DFT-r2SCAN gives Sb incorporated on the P sublattice (Sb_P) in cubic gallium phosphide (neutral) a distance from Sb to Ga (the 4 nearest Ga) of 2.56 Å and a stretching force constant between Sb and Ga (the 4 nearest Ga) of 7.3 eV/Å².